r²SCAN on HSE06 geometries gives a Be–vacancy defect pair (Be_C–V_C) in diamond (carbon) (charge +1, spin 1/2, about Cs symmetry, nucleus: C with 4 C at 1.54 to 1.56 Å, 2.43 Å from the atom with the most spin, mean of 2 alike) (remark: may not be the lowest state of this charge; in a test radical the isotropic part was over 25% off the all-electron value) a ¹³C Fermi contact term a of 15.5 MHz and a dipolar ¹³C hyperfine coupling constant T (A∥ = a_iso + 2T) of 2.84 MHz.
HSE gives a Cl–Mg defect pair (Cl_C–Mg_Si) in 4H-carborundum (4H polytype, charge 0, spin 1/2, on the hexagonal site of C and the quasi-cubic site of Si, about C1 symmetry, nucleus: C with 4 Si at 1.88 to 1.90 Å, 4.39 Å from the atom with the most spin) a ¹³C Fermi contact term a of 24.1 MHz, a dipolar ¹³C hyperfine coupling constant T (A∥ = a_iso + 2T) of 1.53 MHz, a net spin within the atom's Voronoi cell of 0.016 electrons, a s contribution to the site's PAW-sphere spin magnetisation of 0.003 electrons and a p-orbital spin population in the atom's PAW sphere of 0.008 electrons.